Q: What does r2SCAN give for t-phase HfO<sub>2</sub> (space group P42/nmc) (epitaxially strained to the (001) plane of the polar phase at +1% biaxial strain, in its own lowest-energy orientation) (remark: the same calculation in r2SCAN+rVV10 missed its lab check; linear only in small fields; functionals disagree widely)?
A: The orientationally averaged static dielectric constant, clamped cell is 363.5, the strain-clamped static relative permittivity normal to the film, fourfold axis perpendicular to the film normal is 488.8, the lowest principal low-frequency permittivity at constant strain, electronic plus ionic is 16.3, the second-largest principal static permittivity at constant strain is 486.7 and the greatest principal value of the static relative permittivity tensor at zero strain change is 587.3.

Q: What does r2SCAN give for Al,Ge-codoped polar orthorhombic (Pca2_1) ZrO<sub>2</sub> with Al on 6.25% and Ge on 3.12% of the cation sites and compensating vacancies on 1.56% of the O sites (zero stress, one Zr<sub>29</sub>Al<sub>2</sub>GeO<sub>63</sub> special quasirandom structure (SQS)) (remark: the polar phase is strongly distorted)?
A: The orientationally averaged static dielectric constant, clamped cell is 31.0, the low-frequency dielectric constant along [100], the long axis, at constant strain is 20.4, the static relative permittivity ε<sub>r</sub> along the b axis at constant strain is 30.8 and the static dielectric tensor component ε<sub>33</sub> at fixed strain, with 3 along the polar axis c is 41.7.

Task: estimate the PBEsol result for anatase TiO<sub>2</sub>:Al,F (1 Al replacing Ti, 1 F replacing O, 16-formula-unit cell) (lowest arrangement found, stress-free, space group Pm, the ideal anatase cell's axes a ≤ b, single domain at 0 K and fixed strain) (remark: the same calculation in r2SCAN+rVV10 missed its lab check).
Answer: isotropic average of the static dielectric tensor 45.6, static dielectric constant along a 54.7, static κ along the b axis 55.5 and static dielectric constant along c 26.4

Q: What does LDA give for t-phase HfO<sub>2</sub> (space group P42/nmc) with 6.25 cation% La and 6.25 cation% Ta (zero stress, one Hf<sub>28</sub>La<sub>2</sub>Ta<sub>2</sub>O<sub>64</sub> special quasirandom structure (SQS)) (remark: the same calculation in r2SCAN+rVV10 missed its lab check; the tetragonal cell is distorted, and is tetragonal only on average)?
A: The orientationally averaged static dielectric constant, clamped cell is 40.1, the lowest principal low-frequency permittivity at constant strain, electronic plus ionic is 21.8, the second-largest principal static permittivity at constant strain is 37.5 and the greatest principal value of the static relative permittivity tensor at zero strain change is 61.1.

Q: What does r2SCAN+rVV10 with PBEsol's Born charges and ε∞ give for anatase TiO2 with 4 Al for Ti and 4 Ta for Ti in 8 formula units (lowest arrangement found, stress-free, space group P2/c, the ideal anatase cell's axes a ≤ b, single domain at 0 K and fixed strain) (remark: this method missed its lab check)?
A: The isotropic average of the static dielectric tensor is 13.2, the static dielectric constant along a is 12.5, the static κ along the b axis is 12.5 and the static dielectric constant along c is 14.5.

Q: What does LDA give for polar o-Hf<sub>0.5</sub>Zr<sub>0.5</sub>O<sub>2</sub> with 12.5% of the cations replaced by Ga and 3.12% of the O sites left vacant as compensation ((111) film, ε<sub>xx</sub> = ε<sub>yy</sub> = +2%, single SQS cell (Hf<sub>14</sub>Zr<sub>14</sub>Ga<sub>4</sub>O<sub>62</sub>)) (remark: not checked against measurements; the polar phase is strongly distorted)?
A: The orientationally averaged static dielectric constant, clamped cell is 32.4, the static relative permittivity ε<sub>r</sub> along the film normal at constant strain is 31.6, the direction-averaged optical permittivity is 5.13, the low-frequency dielectric constant along [100], the long axis, at constant strain is 21.2, the static relative permittivity ε<sub>r</sub> along the b axis at constant strain is 30.1 and the static dielectric tensor component ε<sub>33</sub> at fixed strain, with 3 along the polar axis c is 45.8.

Task: estimate the LDA result for t-phase ZrO<sub>2</sub> (space group P42/nmc) with 3.12 cation% Sc and 3.12 cation% Nb (zero stress, one Zr<sub>30</sub>ScNbO<sub>64</sub> special quasirandom structure (SQS)) (remark: the same calculation in r2SCAN+rVV10 missed its lab check).
Answer: orientationally averaged static dielectric constant, clamped cell 41.4, lowest principal low-frequency permittivity at constant strain, electronic plus ionic 20.7, second-largest principal static permittivity at constant strain 51.6 and greatest principal value of the static relative permittivity tensor at zero strain change 51.9

Task: estimate the PBEsol result for a rutile cell of 8 TiO<sub>2</sub> formula units with substitution of 1 Be for Ti and 2 F for O (T = 0 K, single domain, strain fixed at the zero-stress geometry, most favorable configuration found, SG Cm, ideal rutile cell axes, a ≤ b) (remark: the same calculation in r2SCAN+rVV10 missed its lab check; the cell is polar, so this may be a frozen ferroelectric's response; undoped rutile TiO2 comes out much too soft).
Answer: isotropic average of the static dielectric tensor 80.8, static dielectric constant along a 78.4, static κ along the b axis 64.5 and static dielectric constant along c 99.6

Task: estimate the LDA result for Ruddlesden-Popper Sr3Ti2O7 with 2 Sn for Ti in 2 formula units (lowest arrangement found, stress-free, space group P21/m, the ideal Ruddlesden-Popper cell's axes a ≤ b, single domain at 0 K and fixed strain) (remark: the same calculation in r2SCAN+rVV10 missed its lab check).
Answer: isotropic average of the static dielectric tensor 25.2, static dielectric constant along a 29.0, static κ along the b axis 29.0 and static dielectric constant along c 17.8

Q: What does r2SCAN give for tetragonal (P42/nmc) ZrO2 with Al on 12.5% of the cation sites and compensating vacancies on 3.12% of the O sites, with the dopants filling adjacent cation planes in turn, normal to the polar phase's a axis (stress-free, Zr28Al4O62 cell) (remark: the same calculation in r2SCAN+rVV10 missed its lab check; the tetragonal cell is distorted, and is tetragonal only on average)?
A: The orientationally averaged static dielectric constant, clamped cell is 36.3, the lowest principal low-frequency permittivity at constant strain, electronic plus ionic is 18.6, the second-largest principal static permittivity at constant strain is 41.4 and the greatest principal value of the static relative permittivity tensor at zero strain change is 48.8.

Task: estimate the r2SCAN+rVV10 result for polar Pca2₁ ZrO<sub>2</sub> with cation-site fractions of 3.12% Ga and 3.12% Nb (zero stress, one Zr<sub>30</sub>GaNbO<sub>64</sub> special quasirandom structure (SQS)).
Answer: orientationally averaged static dielectric constant, clamped cell 25.9, low-frequency dielectric constant along [100], the long axis, at constant strain 21.6, static relative permittivity ε<sub>r</sub> along the b axis at constant strain 27.9 and static dielectric tensor component ε<sub>33</sub> at fixed strain, with 3 along the polar axis c 28.4

Task: estimate the r2SCAN result for polar orthorhombic HfO<sub>2</sub> with Ce substituting for 12.5% of the cations ((001) film, ε<sub>xx</sub> = ε<sub>yy</sub> = +2%, single SQS cell (Hf<sub>28</sub>Ce<sub>4</sub>O<sub>64</sub>)) (remark: not checked against measurements).
Answer: orientationally averaged static dielectric constant, clamped cell 27.5, static relative permittivity ε<sub>r</sub> along the film normal at constant strain 28.8, direction-averaged optical permittivity 5.00, low-frequency dielectric constant along [100], the long axis, at constant strain 22.6, static relative permittivity ε<sub>r</sub> along the b axis at constant strain 31.2 and static dielectric tensor component ε<sub>33</sub> at fixed strain, with 3 along the polar axis c 28.8

Q: What does r2SCAN give for polar orthorhombic (Pca21) ZrO2 with Bi on 6.25% of the cation sites and compensating vacancies on 1.56% of the O sites (stress-free, one quasi-random Zr30Bi2O63 cell)?
A: The orientationally averaged static dielectric constant, clamped cell is 26.9, the low-frequency dielectric constant along [100], the long axis, at constant strain is 22.9, the static relative permittivity ε<sub>r</sub> along the b axis at constant strain is 28.3 and the static dielectric tensor component ε<sub>33</sub> at fixed strain, with 3 along the polar axis c is 29.4.

Task: estimate the PBEsol result for polar Pca2₁ Hf<sub>0.5</sub>Zr<sub>0.5</sub>O<sub>2</sub> with cation-site fractions of 6.25% Lu and 6.25% Ta (zero stress, one Hf<sub>14</sub>Zr<sub>14</sub>Lu<sub>2</sub>Ta<sub>2</sub>O<sub>64</sub> special quasirandom structure (SQS)).
Answer: orientationally averaged static dielectric constant, clamped cell 24.5, low-frequency dielectric constant along [100], the long axis, at constant strain 21.6, static relative permittivity ε<sub>r</sub> along the b axis at constant strain 27.3 and static dielectric tensor component ε<sub>33</sub> at fixed strain, with 3 along the polar axis c 24.6

Q: What does r2SCAN give for polar o-ZrO<sub>2</sub> with 3.12% of the cations replaced by Sr and 1.56% of the O sites left vacant as compensation ((111) film, ε<sub>xx</sub> = ε<sub>yy</sub> = -2%, single SQS cell (Zr<sub>31</sub>SrO<sub>63</sub>)) (remark: not checked against measurements)?
A: The orientationally averaged static dielectric constant, clamped cell is 24.9, the static relative permittivity ε<sub>r</sub> along the film normal at constant strain is 26.8, the direction-averaged optical permittivity is 4.98, the low-frequency dielectric constant along [100], the long axis, at constant strain is 21.1, the static relative permittivity ε<sub>r</sub> along the b axis at constant strain is 25.4 and the static dielectric tensor component ε<sub>33</sub> at fixed strain, with 3 along the polar axis c is 28.3.

Q: What does r2SCAN+rVV10 with PBEsol's Born charges and ε∞ give for rutile TiO2 ((110) film clamped to the lattice of MoO2, space group Imma, the ideal rutile cell's axes a ≤ b, single domain at 0 K and fixed strain) (remark: this method missed its lab check; undoped rutile TiO2 comes out much too soft)?
A: The isotropic average of the static dielectric tensor is 64.7, the out-of-plane static dielectric constant is 68.8, the static dielectric constant along a is 53.0, the static κ along the b axis is 53.0 and the static dielectric constant along c is 88.2.